Computed values

[GW (G0W0@HSE06)] RbAgSe in P6_3/mmc: computed smallest direct gap = 1.261 eV
[GGA-PBEsol] LiNbO3-type MgSiO3, under 3 GPa pressure: computed band gap = 5.6 eV; vs lab value: MgSiO3 (enstatite, Pbca) at ambient pressure: band gap 8.8 eV (300 K, normal-incidence specular reflectance)
[TM] Hf2TiSe3Te3 in P3m1, under 2 GPa pressure: density of states within about 0.2 eV of the Fermi level = 0.284 states/eV per atom
[r²SCAN] Ba2ZnSeO6 in Fm-3m: lattice constant a = 7.975 Å, density = 6.743 g/cm³, mean distance to the nearest neighbour = 2.066 Å, shortest distance from Ba to its first shell of neighbours = 2.824 Å, longest distance from Ba to its first shell of neighbours = 2.824 Å
[r²SCAN] InGa2AlAs4 in R3m, lattice parameters set to InGa2AlP4 values: computed band gap = 1.3 eV
[ωB97X] half-Heusler HfPtGe, under 10 GPa pressure: computed smallest direct gap = 6.918 eV
[HSE] LiFeHf2O6 in R3: lowest optical phonon at the zone centre (negative if imaginary) = 123.6 cm⁻¹
[HSE] AgCuZnSnTe4 in I-4, lattice parameters set to AgCuZnGeTe4 values: computed smallest direct gap = 0.509 eV
[GGA-PBEsol] ScHfPtZn in P4mm: formation energy = -0.7 eV/atom
[HSE] TaIrRhZn in I-4m2, -0.75% [001] uniaxial strain: density of states within about 0.2 eV of the Fermi level = 0.219 states/eV per atom, mean Fermi velocity = 8.631 10⁵ m/s, energy relative to the unstrained cell = 0.469 meV/atom, uniaxial stress, positive in tension = -1.414 GPa
[vdW-DF-cx] Pb5Ge4Si3 in P3m1: density of states within about 0.4 eV of the Fermi level = 0.299 states/eV per atom
[PET-MAD-S 1.6 (machine-learned potential)] Ag2CdSiS3Te in Cm: bulk modulus = 51 GPa
[PET-OMAD-S (machine-learned potential)] WNbMo6 in Amm2 (remark: without LO-TO splitting): highest zone-center phonon frequency = 262 cm-1
[r²SCAN] Sr2GeO4 in I4/mmm: lattice constant a = 3.840 Å, lattice constant c = 12.38 Å, density = 5.674 g/cm³, mean distance to the nearest neighbour = 2.078 Å, shortest distance from Ge to its first shell of neighbours = 1.902 Å, longest distance from Ge to its first shell of neighbours = 1.920 Å
[GGA-PBEsol] IrRh2 in P-3m1: resistivity from phonons at 300 K (in the basal plane) = 4.614 μΩ cm, resistivity from phonons at 300 K (along c) = 5.186 μΩ cm, electron-phonon coupling constant λ = 0.365, electrons' mean free path at 300 K = 8.548 nm
[r2SCANh] Mg2Hg3SeTe4 in R3m: computed smallest direct gap = 0.476 eV
[GGA-PBEsol] NaHS in Cmcm: volume = 16 Å³/atom
[GGA-PBEsol] ZrCu2Ni2Ga in Imm2 (remark: doubtful: the cell and its end members may not have kept one structure): energy of mixing from ZrNi4Ga and ZrCu4Ga in the F-43m structure = -19.04 meV/atom
[GGA-PBEsol] Cr3Si in Pm-3n, -2.4% biaxial strain in the (110) plane: lowest optical phonon at the zone centre (negative if imaginary) = 221.0 cm⁻¹
[WC] NaAg2InCl6 in R3 (remark: without LO-TO splitting): highest zone-center phonon frequency = 263 cm-1
[B3LYP] ZnB2GeO6 in R-3: computed smallest direct gap = 6.115 eV, shear modulus (Hill average) = 80.81 GPa, Young's modulus (Hill average) = 209.1 GPa, elastic constant C11 = 388.3 GPa, elastic constant C12 = 134.2 GPa, elastic constant C13 = 79.55 GPa
[PET-OMAD-S (machine-learned potential)] In3Al3P5As in P3m1: shear modulus (Hill average) = 33.04 GPa, Young's modulus (Hill average) = 85.81 GPa, elastic constant C11 = 116.4 GPa, elastic constant C12 = 53.01 GPa, elastic constant C13 = 40.18 GPa, elastic constant C33 = 140.3 GPa
[r²SCAN] WZrTi2N4 in Pmm2: electron-phonon coupling constant λ = 0.619, electrons' mean free path at 300 K = 3.272 nm
[OFR2] Ti3Mo2Al in P4/mmm: formation energy = -0.2 eV/atom